Simulation summary

LAK on r²SCAN geometries predicts that an In atom (bonded to 5 O; 2.62 Å from the defect) at interstitial H (charge -1; as a hydroxyl; nearest metals In at 2.6 Å, Ga at 2.8 Å, In at 2.9 Å, Ga at 3.0 Å and In at 3.1 Å) in amorphous In-Ga-Zn oxide (In:Ga:Zn = 2:3:1) (remark: such values missed their lab check, which had only other elements; a learned potential made the glass; metals trap two of the electrons, and in HSE06 such forms are almost never as stable as charge +1; includes a lasting rearrangement of the glass) has a ¹¹⁵In C_Q of 159 MHz.

r2SCAN meta-GGA gives an In atom (bonded to 5 O; 3.88 Å from the defect) at an O vacancy (charge 0; the missing O was bonded to 4 In; nearest metals In at 1.7 Å, In at 2.4 Å, In at 2.5 Å, In at 2.8 Å and Zn at 3.7 Å) in amorphous indium-zinc oxide (2:1 In:Zn) (remark: such values missed their lab check, which had only other elements; a learned potential made the glass; includes a lasting rearrangement of the glass; the sign means little, as η is near 1) a ¹¹⁵In C_Q of 153 MHz and a quadrupolar asymmetry of 0.92.

r2SCAN meta-GGA gives an In atom (bonded to 6 O; to 5 O without the defect; 3.78 Å from the defect) at an O vacancy holding two H (charge +2; as one H on metal and a hydroxyl; the missing O was bonded to 3 In and 1 Ga; nearest metals Ga at 2.0 Å, In at 2.1 Å, In at 2.2 Å, In at 2.4 Å and In at 3.6 Å) in amorphous indium-gallium oxide (3:1 In:Ga) (remark: such values missed their lab check, which had only other elements; a learned potential made the glass; the sign means little, as η is near 1) a ¹¹⁵In C_Q of -133 MHz and a quadrupolar asymmetry of 0.95.

LAK on r²SCAN geometries gives an In atom (bonded to 7 O; 3.99 Å from the defect) at interstitial H (charge -1; as H on metal; nearest metals In at 1.8 Å, In at 1.8 Å, Ga at 3.0 Å, Ga at 3.1 Å and In at 3.3 Å) in amorphous indium-gallium oxide (2:1 In:Ga) (remark: such values missed their lab check, which had only other elements; a learned potential made the glass; usually not the lowest form at this charge) a ¹¹⁵In C_Q of -144 MHz.